DFT results

r²SCAN gives a neutral Ti-on-Bi antisite in TiPd6Bi [P4/mmm] (32-atom cell) an average displacement of first-nearest-neighbor atoms away from the defect site of -0.102 angstrom and a largest atomic shift in the host crystal of 0.142 angstrom. PET-OMAD-S (machine-learned potential) gives a neutral H interstitial in TaNb2 [Cmmm] (24-atom cell, Ta-rich) an energy of formation of -0.5 eV. vdW-DF3-opt2 gives HfTa2Ge2 [P4/mbm] a calculated band-gap energy of 0.0 eV. HSE12s+SOC gives N on the S site (next to 1 Mo and 2 Nb) in NbMo2ReS8 [Pmm2] (substituted fraction x = 1/16) a density of states within about 0.4 eV of the Fermi energy of 0.229 states/eV per atom. BEEF-vdW gives Si on the P site in BaNbP2O8 [P-3m1] (x_Si = 25%) a density of states within about 0.4 eV of the Fermi energy of 0.307 states/eV per atom. r²SCAN predicts that Ge on the Si site in Fe6AlSi [P4/mmm] (substituted fraction x = 1/4) has a substitution energy E_sub of 0.6 eV. DFT-LDA gives LaYAgAl [P4mm] a density of states within about 0.2 eV of the Fermi energy of 0.770 states/eV per atom and an average Fermi velocity of 3.011 10⁵ m/s. r²SCAN gives Y4AsSe3 [I4/mmm] a unit cell dimension a of 5.767 angstrom and a lattice parameter c of 11.59 angstrom. HSE gives Nb substituting for Co in Co2AlSi2 [P-3m1] (1 in 12) a density of states within about 0.4 eV of the Fermi energy of 0.181 states/eV per atom. r2SCANh predicts that Ag3AuIn4O8 [R-3m] has a volume of 15 A^3/atom. r²SCAN gives UCu2P2 [P-3m1] a volume of 17 A^3/atom. HSE gives a neutral vacancy on the Sc sublattice (15-fold site) in Sc5As3 [P63/mcm] (48-atom supercell, Sc-rich conditions) (remark: doubtful: it includes the strain energy of another functional's geometry) an energy of formation of 2.1 eV. HSE predicts that Y2ScGa3O9 [P63] has a calculated band-gap energy of 4.7 eV. r2SCAN+D3(BJ) predicts that a sheet of CaC12 [P6/mmm] (2 layers) has a work function Φ of 3.5 eV. HSE predicts that a neutral vacancy on the Ti sublattice (next to 3 C) in Ti3CAsN [P-3m1] (48 atoms/cell) has a density of states within about 0.4 eV of the Fermi energy of 0.272 states/eV per atom. r²SCAN predicts that a (100)-oriented BaPd2Al surface [Pmmn] (t_film = 8.6 Å) has a density of states within about 0.2 eV of the Fermi energy of 0.441 states/eV per atom. r²SCAN predicts that a (11-20)-oriented Hf3Co2NiSi3 surface [P3m1] (t_film = 3.9 Å) has a surface energy γ of 1.8 J/m2. HSEsol gives Ir substituting for Pt in Ti2Pt2Pd [P4/mbm] (1 in 12) a density of states within about 0.4 eV of the Fermi energy of 0.349 states/eV per atom. GGA-PBEsol predicts that ordered Mg0.5Hg0.5Se0.75S0.25 [Pm] has a volume of 27 A^3/atom. r²SCAN predicts that a neutral Ag-on-P antisite defect in AgCd3PS6 [Cc] (44-atom cell, chemical potentials of the pure elements) has an energy of formation of 3.5 eV. HSE predicts that a (010)-oriented Cd2ZnS2Te surface [Imm2] (t_film = 8.4 Å) has a surface energy γ of 0.3 J/m2. PET-OMat-S (machine-learned potential) gives ordered ZrCuSi0.75Ge0.25As [I-42m] a formation enthalpy of -0.6 eV/atom. HSEsol predicts that a (11-20)-oriented ordered Mg0.5Hg0.25Zn0.25Te surface [P3m1] (t_film = 6.7 Å) has a CBM depth below vacuum of 3.4 eV. TASK predicts that a (001)-oriented moly disilicide surface [Pnma] (t_film = 8.4 Å) has a work function Φ of 3.2 eV. In the lab, MoSi2 (I4/mmm) shows a work function of 4.73 eV. r²SCAN gives In on the Sn site in Mg4Au2Sn [R-3m] (substituted fraction x = 1/4) a unit cell dimension a of 4.641 angstrom, a lattice parameter c of 23.34 angstrom, an avg. dopant–NN distance (14 neighbors) of 3.141 angstrom and a change in average atomic volume of -0.590 %. GGA-PBEsol predicts that a (110)-oriented Co5Si surface [P4/mmm] (t_film = 7.3 Å) has an average nearest-neighbor distance of 2.303 angstrom, a vertical distance between the film's topmost and bottommost nuclei of 6.005 angstrom and a minimum interatomic distance of 2.242 angstrom. GGA-PBEsol predicts that CuAu-type NiPt has a calculated band-gap energy of 0.0 eV. In experiments on Pt0.5Ni0.5 (alloy, disordered fcc, Fm-3m), the band gap is 0 eV (a metal, no gap). HSE gives a neutral vacancy on the Ba sublattice (site 2 of 2) in Ba3Sc2TaO9 [P-3m1] (30-atom cell, chemical potentials of the pure elements) (remark: doubtful: it includes the strain energy of another functional's geometry) an energy of formation of 10.9 eV. r²SCAN predicts that a (11-20)-oriented BaSrCuGe surface [R3m] (t_film = 10.8 Å) has a surface energy γ of 0.6 J/m2. r2SCAN+D3(BJ) predicts that N on the O site in a sheet of tellurium(VI) oxide (substituted fraction x = 1/24) has a net μ_spin per cell of 1 μ_B and a max. atomic spin moment ms of 0.800 μ_B. r²SCAN predicts that a neutral vacancy on the O sublattice (site 2 of 4) in Ba2SrTi3O9 [Cmm2] (30 atoms/cell) (remark: doubtful: the moment doesn't fit the electron count, so bands are partly filled on this k-mesh) has a calculated maximum gap around the Fermi energy of 2.166 eV and a calculated energy gap between occupied and unoccupied states of 0.000 eV. GGA-PBEsol predicts that a (100)-oriented Au3SnSb2 surface [I4/mmm] (t_film = 4.0 Å) has a density of states within about 0.2 eV of the Fermi energy of 0.411 states/eV per atom.